hcp ruthenium metal (space group P6₃/mmc); r²SCAN (remark: doubtful); DOS within ~0.2 eV of EF: 0.762 states/eV per atom
BaNi₂P₂ (space group I4/mmm), +2% biaxial strain in the (001) plane; PBEsol+SOC; DOS within ~0.2 eV of EF: 0.721 states/eV per atom
Sn₂CGe (space group Pmm2); r²SCAN; DOS within ~0.2 eV of EF: 0.283 states/eV per atom; mean Fermi velocity ⟨vF⟩: 7.977 10⁵ m/s
SbVSe₄, sheet, +0.8% uniaxial strain in its plane, at right angles to a shortest lattice vector; LDA; DOS within ~0.2 eV of EF: 0.487 states/eV per atom; largest atomic spin magnetic moment: 0.000 μB; ΔE vs. the undeformed cell: 0.719 meV atom⁻¹; uniaxial stress (tension positive): 0.445 N/m
SiC (silicon carbide) (space group P6̄m2); PBE; DOS within ~0.2 eV of EF: 0.285 states/eV per atom; mean Fermi velocity ⟨vF⟩: 10.78 10⁵ m/s; energy relative to zinc blende: 1304 meV atom⁻¹
cubic trivanadium silicide; r²SCAN+rVV10; DOS within ~0.2 eV of EF: 1.407 states/eV per atom
VMoCl6 (space group P-31m), +1% biaxial strain in the (10-10) plane; rVV10; DOS within ~0.2 eV of EF: 0.579 states/eV per atom; DOS spin polarization near EF: 77.02 %; largest atomic spin magnetic moment: 1.480 μB; ΔE vs. the undeformed cell: 1.031 meV atom⁻¹; half-trace of the in-plane stress tensor (compression negative): 0.545 GPa
EuSrVO₄ (space group I4mm), -1% uniaxial strain along [100]; PBEsol (remark: doubtful); DOS within ~0.2 eV of EF: 0.772 states/eV per atom; DOS spin polarization near EF: 90.92 %
HfSnSe₂Te₂ (space group P2/m); r²SCAN; DOS within ~0.2 eV of EF: 0.356 states/eV per atom
rock-salt LuS (space group Fm-3m), -3% biaxial strain in the (110) plane, other dimensions held; PBEsol; DOS within ~0.2 eV of EF: 0.368 states/eV per atom; mean Fermi velocity ⟨vF⟩: 10.05 10⁵ m/s; ΔE vs. the undeformed cell: 30.65 meV atom⁻¹; half-trace of the in-plane stress tensor (compression negative): -9.426 GPa
BaSrFeBiO₆ (space group F4̄3m), +3.6% biaxial strain in the (001) plane; RPBE (remark: not the ground state; doubtful); DOS within ~0.2 eV of EF: 0.066 states/eV per atom; DOS spin polarization near EF: 0.17 %
FeCoPtNi (space group Pmmm), +1.6% biaxial strain in the (001) plane; PBEsol; DOS within ~0.2 eV of EF: 0.790 states/eV per atom; mean Fermi velocity ⟨vF⟩: 3.209 10⁵ m/s; DOS spin polarization near EF: -54.86 %; largest atomic spin magnetic moment: 2.899 μB